DFT results

PBEsol+SOC run on CoAl₂SO₈ in Cmmm, -1.6% isotropic strain within the (001) plane finished: calculated band gap = 0.0 eV
WC run on Ti₂TaIr in Ama2 finished: calculated band gap = 0.0 eV
PBEsol run on ZnFeIr₂ in Fm3̄m finished: elastic Debye temperature = 358.9 K
SevenNet-l3i5 (machine-learned potential) run on LiSr₂AgO₄ in P4/mmm finished: bulk modulus = 75 GPa
MN15-L run on PbHgSe₂ in Pmc2₁ finished: hole mass (harmonic mean over directions) = 0.586 m_e
PET-OMAD-S (machine-learned potential) run on AgBC4N4 in P-43m finished: shear modulus (Hill average) = 2.44 GPa, Young's modulus (Hill average) = 7.17 GPa, elastic constant C11 = 42.58 GPa, elastic constant C12 = 41.83 GPa, elastic constant C44 = 6.43 GPa, Poisson's ratio (Hill average) = 0.472
PBEsol run on HfZr₃NbN₅ in Imm2, shear strain of +6.75% between the [001] and [010] directions finished: calculated band gap = 0.0 eV
MACE-MPA-0 (machine-learned potential) run on Mn3FeNi12 in Im-3m finished: volume = 11 Å³/atom